Co2HfGe2 in I4/mmm
functional: MN12-SX
calculated band gap: 0.00 eV

NbNi$_{2}$Al in P4/mmm, tetragonal
functional: AM05
volume: 12.7 Å³/atom

La$_{7}$YO$_{12}$ in Pm, monoclinic, under biaxial strain of -1.6% in the (001) plane
functional: PET-OMat-S (machine-learned potential)
volume: 15.5 Å³/atom

Ba$_{3}$MoSe$_{6}$ in C2/m, monoclinic
functional: PET-MAD-S 1.6 (machine-learned potential)
remark: doubtful: it relaxed to a cell whose proportions differ from the given one's by over 8%; without LO-TO splitting
highest zone-center phonon frequency: 233 cm-1

Bi4Se7S in Cm, -2.4% uniaxial strain along [010], other dimensions held
functional: r2SCAN+D3(BJ)
mean electron effective mass: 0.24 m_e

BaAlO3 in Pm-3m, on the lattice of BaInO3
functional: r2SCAN-L
density of states within about 0.2 eV of the Fermi level: 1.162 states/eV per atom

ZrTe3 in P4/nmm
functional: DFT-PBEsol
formation energy: -0.42 eV/atom

HfPd$_{2}$NiGe$_{2}$ in P$\bar{4}$m2, tetragonal
functional: MACE-MPA-0 (machine-learned potential)
formation energy: -0.42 eV/atom